Calculated properties

Task: estimate the SevenNet-0 (machine-learned potential) result for Zr3Ge2SiN8 (R3m).
Answer: lowest optical phonon at the zone centre (negative if imaginary) 33.61 cm⁻¹